First-principles data

monoclinic BaMg$_3$GeN$_4$ (space group Cm) / r²SCAN (remark: signs depend on the cell's orientation) / second-harmonic coefficient (d31): -10.1 pm/V / second-harmonic coefficient (d12): -9.65 pm/V / second-harmonic coefficient (d13): 7.33 pm/V / second-harmonic coefficient (d33): -4.23 pm/V / second-harmonic coefficient (d32): -1.89 pm/V / second-harmonic coefficient (d11): 1.49 pm/V
orthorhombic potassium pentasulfide (space group P2$_1$2$_1$2$_1$), holes / HSE06+SOC / Seebeck coefficient at 300 K (doping 1e+18 per cm³): 653 μV/K / Seebeck coefficient at 300 K (doping 1e+19 per cm³): 454 μV/K / Seebeck coefficient at 300 K (doping 1e+20 per cm³): 256 μV/K / Seebeck coefficient at 300 K (doping 1e+21 per cm³): 72 μV/K
AgHg2GaS4 (space group I-42m) / r²SCAN / elastic constant (C11): 77.9 GPa / elastic constant (C12): 57.1 GPa / elastic constant (C13): 56.2 GPa / elastic constant (C33): 72.5 GPa / elastic constant (C44): 22.8 GPa / elastic constant (C66): 26.5 GPa
hexagonal boron nitride (space group P$\bar{6}$m2) / r²SCAN / powder d: 9.99 pm/V / largest d with pump and harmonic polarised alike: 14.5 pm/V / Miller ratio: 0.412 pm/V
triclinic MgFeSn$_2$O$_6$ (space group P1) / r2SCAN+U / rms displacement along one axis at 298 K (Mg): 0.076 Å / rms displacement along one axis at 298 K (Fe): 0.074 Å / rms displacement along one axis at 298 K (Sn): 0.060 Å / rms displacement along one axis at 298 K (O): 0.074 Å
Mg6MnS8 (space group Fm-3m), at 300 K / r²SCAN / lattice thermal conductivity: 6.0 W/(m K) / isotopically pure lattice thermal conductivity: 6.2 W/(m K) / lattice thermal conductivity in 100 nm grains: 4.3 W/(m K) / lattice thermal diffusivity: 3.0 mm²/s / isochoric heat capacity: 2.02 MJ/(m³ K) / heat capacity weighted anharmonic linewidth percent of frequency: 1.3
rhombohedral SrZn(CO$_3$)$_2$ (space group R$\bar{3}$), holes / r2SCAN+SOC / Seebeck coefficient at 300 K (doping 1e+18 per cm³): 744 μV/K / Seebeck coefficient at 300 K (doping 1e+19 per cm³): 546 μV/K / Seebeck coefficient at 300 K (doping 1e+20 per cm³): 349 μV/K / Seebeck coefficient at 300 K (doping 1e+21 per cm³): 163 μV/K
orthorhombic Ca$_3$In$_2$P$_4$ (space group Pnnm), T = 600 K / r²SCAN / lattice thermal conductivity (a): 0.75 W/(m K) / lattice thermal conductivity (b): 0.73 W/(m K) / lattice thermal conductivity (c): 1.3 W/(m K)